compound & space group & system & method & remark & result & observed \\
\hline
C14 Laves phase TiCr$_{2}$ & - & - & PET-OMat, Reuss's bound at 300 K, on a structure that the potential relaxed and DFT didn't & - & bulk modulus B$_{0}$ 189 GPa & bulk modulus 159 GPa (C14) \\
tetragonal TiRh & - & - & vdW-DF2 & - & cell parameter a 3.031 Å; c 3.471 Å & a = 2.95, c = 3.36 Å (tetragonally distorted CsCl type) \\
beta-MnS & F-43m & - & AM05 & - & spin moment of manganese 3.67 Bohr magnetons & ordered moment 5 μB (β, for Mn, 4.7 K) \\
rock-salt rubidium chloride & Fm-3m & - & r2SCAN0 & - & TO(Γ) frequency 118 cm^-1 & zone-centre TO phonon 118 cm⁻¹ (single crystal, far-infrared absorption) \\
GaBr$_{3}$ (gallium(III) bromide) & P2$_{1}$/c & - & r2SCANh & - & cell parameter a 9.022 Å; cell parameter along the b axis 5.793 Å; c 11.239 Å; crystallographic angle β 107.94 deg & - \\
phenakite-type lithium tetrafluoroberyllate & - & - & BEEF-vdW & - & cell parameter a 13.570 Å; c 9.066 Å & a = 13.29, c = 8.91 Å (Be2SiO4 type, single crystal, hexagonal cell, single-crystal X-ray diffraction) \\
PdCrO$_{2}$ & R-3m & - & LAK & - & bulk modulus B$_{0}$ 176 GPa & - \\
RbTbSe$_{2}$ & R-3m & r2SCAN+rVV10 optimized structure & B3LYP & 4f levels left out & calculated VBM–CBM gap 3.1 eV & - \\
Rb$_{2}$CuCl$_{4}$ (rubidium tetrachlorocuprate) & Cmce & - & r2SCAN+rVV10 & - & C33 35.2 GPa; C44 15.8 GPa; C66 4.5 GPa & - \\
antifluorite beryllium carbide & - & - & rev-vdW-DF2 & - & calculated VBM–CBM gap 1.2 eV & - \\
Ba2GdInTe5 & Cmc21 & - & BLYP & - & ΔE$_{f}$ -1.4 eV/atom & - \\
Co$_{2}$Al$_{5}$ & P6$_{3}$/mmc & - & PBE+D3 & - & net spin moment 0.0 μ_B/atom & - \\
Ca$_{4}$GdO(BO$_{3}$)$_{3}$ (gadolinium calcium oxoborate) & Cm & - & PBE & in its own antiferromagnetic order & net spin moment 0.0 μ_B/atom & - \\
W$_{5}$B$_{21}$ & P6$_{3}$/m & - & RPBE & - & bulk modulus B$_{0}$ 274 GPa & - \\
almandine (Fe$_{3}$Al$_{2}$Si$_{3}$O$_{12}$) & - & - & revPBE+D3 & D3 may have made this false & net spin moment 0.2 μ_B/atom & - \\
marcasite-type osmium diantimonide & - & geometry optimized with r2SCAN & LC-ωPBE & - & calculated lowest direct bandgap 5.65 eV & - \\